DFT results

Compound & Symmetry & System & Functional & Remark & Result \\
\hline
HfTi$_2$S$_6$ & C2/m, no. 12 & - & r2SCAN & - & volume per atom 20.9 Å^3/atom \\
Li4TiS4 & I-42m & - & PET-OMAD-S (machine-learned potential) & - & Voigt–Reuss–Hill shear modulus 12.23 GPa; VRH-averaged elastic modulus E 31.63 GPa; stiffness matrix element C11 58.59 GPa; stiffness matrix element C12 12.83 GPa; stiffness matrix element C13 16.76 GPa; stiffness matrix element C33 29.59 GPa \\
InAl4N5 & Imm2 & - & PBEsol & doubtful & reciprocal of the direction-averaged inverse hole effective mass 1.084 m_0 \\
MgLaZn$_2$In & C2, no. 5 & - & r2SCAN & doubtful: it includes the strain energy of another functional's geometry & energy relative to the I-4m2 ordering 22.10 meV per atom \\
Ga2Si2P3Br3 & - & sheet & GLLB-SC & - & calculated band-gap energy 3.40 eV \\
AgAuSnO2 & C2/c & on the lattice of AgAuPbO2 & WC & - & calculated minimum direct band gap 1.269 eV \\
BaIrAlO$_6$ & P-31c, no. 163 & - & PBEsol & - & ΔH$_f$ -1.86 eV per atom \\
Ca$_6$Cr$_2$O & Fm-3m, no. 225 & - & PET-OMat-S (machine-learned potential) & not the ground state & polycrystalline longitudinal sound velocity 4.510 km/s; transverse elastic wave velocity in the polycrystal 2.446 km/s; Debye temperature (elastic) 264.8 K \\